Simulation summary

| crystal | case | method | remark | piezoelectric coupling coefficient kt^2 [%] |
|---|---|---|---|---|
| wurtzite Al0.67Sc0.33N with 2.08% B on the cation sublattice | zero pressure, one Al31Sc16BN48 SQS | HSE06 | the same calculation in r2SCAN+rVV10 missed its lab check | 22.8 |
| wurtzite Al0.75Sc0.25N with 16.7% Y on the cation sublattice | zero pressure, one Al28Sc12Y8N48 SQS | PBEsol | the same calculation in r2SCAN+rVV10 missed its lab check | 24.1 |
| wz-GaN:Ca,Zr with 25% Ca and 25% Zr as percentages of all cation sites | zero pressure, one Ga24Ca12Zr12N48 SQS | r2SCAN | not checked against measurements | 17.5 |
| wurtzite GaN with 25% Lu on the cation sublattice | zero pressure, one Ga36Lu12N48 SQS | LDA | not checked against measurements | 7.7 |
| wurtzite AlN co-doped with Hf on 4.17% of cation sites and C on 4.17% of anion sites | zero pressure, one Al46Hf2C2N46 SQS | r²SCAN+rVV10 | this method missed its lab check | 9.9 |
| wurtzite AlN with Sc on 4.17% of the cation sites | stress-free, one quasi-random Al46Sc2N48 cell | LDA | the same calculation in r2SCAN+rVV10 missed its lab check | 9.2 |
| wz-GaN:Sr,Zr with 4.17% Sr and 4.17% Zr as percentages of all cation sites | zero pressure, one Ga44Sr2Zr2N48 SQS | LDA | not checked against measurements | 2.8 |
| wz-GaN:Ca,Si with 8.33% Ca and 8.33% Si as percentages of all cation sites | film orientation (0001), -2% biaxial strain, Ga40Ca4Si4N48 simulation cell, one quasi-random structure | r2SCAN | not checked against measurements | 0.5 |
| wurtzite AlN with Ca on 8.33% of the cation sites and Ti on 8.33% of the cation sites | (0001) film at +1% biaxial strain, one quasi-random Al40Ca4Ti4N48 cell | r2SCAN | the same calculation in r2SCAN+rVV10 missed its lab check | 10.9 |
| wurtzite Al0.67Sc0.33N with 4.17% of the anions replaced by P | zero pressure, one Al32Sc16P2N46 SQS | PBEsol | the same calculation in r2SCAN+rVV10 missed its lab check | 16.1 |
| wz-GaN:Mg,Ti with 4.17% Mg and 4.17% Ti as percentages of all cation sites | zero pressure, one Ga44Mg2Ti2N48 SQS | r²SCAN+rVV10 | not checked against measurements | 1.9 |
| wurtzite GaN with 16.7% In on the cation sublattice | film orientation (0001), +1% biaxial strain, Ga40In8N48 simulation cell, one quasi-random structure | PBEsol | not checked against measurements | 2.6 |
| wurtzite Ga0.75Sc0.25N with Y on 16.7% of the cation sites | stress-free, one quasi-random Ga28Sc12Y8N48 cell | PBEsol | not checked against measurements | 17.7 |
| wurtzite GaN with Zn on 16.7% of the cation sites and Sn on 16.7% of the cation sites | stress-free, one quasi-random Ga32Zn8Sn8N48 cell | LDA | not checked against measurements; the gap is narrow, which makes responses unsure | 2.4 |
| wurtzite Al0.75Sc0.25N with B on 8.33% of the cation sites | stress-free, one quasi-random Al32Sc12B4N48 cell | HSE06 | the same calculation in r2SCAN+rVV10 missed its lab check | 16.2 |
| wurtzite Al0.75Sc0.25N:Hf with 6.25% cation-site substitution and 2.08% of cation sites vacant for charge compensation | film orientation (0001), +1% biaxial strain, Al32Sc12Hf3N48 simulation cell, one quasi-random structure | LDA | the same calculation in r2SCAN+rVV10 missed its lab check | 31.4 |